When PtCuAg in P3m1 is calculated with r²SCAN, the interband ε_2 at 0.5 eV is 40, the interband ε_2 at 0.75 eV is 43, the interband ε_2 at 1 eV is 39, the interband ε_2 at 1.25 eV is 21, the interband ε_2 at 1.5 eV is 17 and the interband ε_2 at 2 eV is 14.
When orthorhombic Ba₂Sb₂As in Immm is calculated with r2SCAN+rVV10, the interband ε_2 at 3 eV is 10 and the interband ε_2 at 5 eV is 6.7.
When monoclinic Hf₅TaN₆ (hafnium tantalum nitride) in C2/m is calculated with r²SCAN, the interband ε_2 at 3 eV is 1.9 and the interband ε_2 at 5 eV is 1.9.
When orthorhombic Y₃MgN (yttrium magnesium nitride) in Cmmm is calculated with r²SCAN, the interband ε_2 at 3 eV is 8.5 and the interband ε_2 at 5 eV is 4.4.
When Sr2PdPt4Sn3 in P-4m2 is calculated with r²SCAN, the interband ε_2 at 3 eV is 7.8 and the interband ε_2 at 5 eV is 5.9.
We ran r²SCAN on monoclinic Cu₈Zn₂Ga intermetallic in C2/m and found that its interband ε_2 at 0.5 eV is 57, its interband ε_2 at 0.75 eV is 37, its interband ε_2 at 1 eV is 12, its interband ε_2 at 1.25 eV is 5.8, its interband ε_2 at 1.5 eV is 3.3 and its interband ε_2 at 2 eV is 2.1.
When tetragonal Pd₂PtAgB (palladium platinum silver boride) in P4/mmm is calculated with r²SCAN, the interband ε_2 at 0.5 eV is 43, the interband ε_2 at 0.75 eV is 40, the interband ε_2 at 1 eV is 41, the interband ε_2 at 1.25 eV is 45, the interband ε_2 at 1.5 eV is 40 and the interband ε_2 at 2 eV is 25.
When orthorhombic Ru₅ZnAl₆ intermetallic in Immm is calculated with r²SCAN, the interband ε_2 at 0.5 eV is 42, the interband ε_2 at 0.75 eV is 37, the interband ε_2 at 1 eV is 26, the interband ε_2 at 1.25 eV is 22, the interband ε_2 at 1.5 eV is 21 and the interband ε_2 at 2 eV is 18.
When orthorhombic La₃AgZn₃ intermetallic in Imm2 is calculated with r²SCAN, the interband ε_2 at 3 eV is 6.1 and the interband ε_2 at 5 eV is 5.9.
We ran r²SCAN on tetragonal Hf₄Pd₁₅Au intermetallic in P4/mmm and found that its interband ε_2 at 3 eV is 21 and its interband ε_2 at 5 eV is 8.0.
When orthorhombic AgAu₃Sn intermetallic in Cmcm is calculated with r²SCAN, the interband ε_2 at 3 eV is 9.2 and the interband ε_2 at 5 eV is 5.0.
We ran r²SCAN on tetragonal Ca₅Au₃ intermetallic in I4/mcm and found that its interband ε_2 at 0.5 eV is 68, its interband ε_2 at 0.75 eV is 43, its interband ε_2 at 1 eV is 36, its interband ε_2 at 1.25 eV is 31, its interband ε_2 at 1.5 eV is 19 and its interband ε_2 at 2 eV is 10.